Calculated properties

InSe (indium monoselenide) (space group R3m) / MPB, on r2SCAN with the gap of HSE06 / minimum pitch between two waveguides at 1550 nm: 1278 nm
CuAlGeTe4 (space group I-4) / MPB, on r2SCAN with the gap of HSE06 / minimum pitch between two waveguides at 1550 nm: 1065 nm
K4BeP2 (space group R-3m) / MPB, on r2SCAN with the gap of HSE06 / minimum pitch between two waveguides at 1550 nm: 1931 nm
ordered InSe0.75S0.25 (space group P63mc) / MPB, on r2SCAN+rVV10 with the gap of HSE06 / minimum pitch between two waveguides at 1550 nm: 1354 nm
Cd4ZnSe5 (space group I-4) / MPB, on r2SCAN with the gap of HSE06 / minimum pitch between two waveguides at 1550 nm: 1610 nm
AgBSe2 (space group I-42d) / MPB, on r2SCAN+rVV10 with the gap of HSE06 / minimum pitch between two waveguides at 1550 nm: 1320 nm
LiBeAs (space group P4/nmm) / MPB, on r2SCAN with the gap of HSE06 / minimum pitch between two waveguides at 1550 nm: 1237 nm
CdZnTe2 (space group I-42d) / MPB, on r2SCAN with the gap of HSE06 / minimum pitch between two waveguides at 1550 nm: 1397 nm